## W growth on W(110) by thermal ALD, half-cycle A: WCl6, half-cycle B: NH3, doses: 10 Pa for 2 s then 100 Pa for 10 s, with 5 s purges
a mean-field microkinetic model on rev-vdW-DF2 (worse than guessing on published processes) results
remark: this model missed its lab check; saturation is unsure, as dense layers rebuild the surface; no growth of W, with solid WCl3 favoured; that may be false, as this functional puts deposition too far uphill
net W loading per cycle at T = 200 °C: 0.00 atoms/nm²